Computed values

CoZnGa2 [P42/mnm, No. 136] / r²SCAN / density: 7.27 g/cm³ / energy above competing phases: -4 meV/atom / cohesive energy: 3.14 eV/atom / states at Fermi level: 0.22 per eV per atom
ThRu2Si2 [I4/mmm, No. 139] / r²SCAN / density: 9.44 g/cm³ / cohesive energy: 6.57 eV/atom / states at Fermi level: 0.45 per eV per atom